First-principles data

With r2SCAN+rVV10, we obtain for Ni2VTe2Se [P21/m] a mean atomic volume of 21 Å^3/atom.
Calculations on Li3ZrCl7 [Cm] with r2SCAN+rVV10 yield a mean atomic volume of 27 Å^3/atom.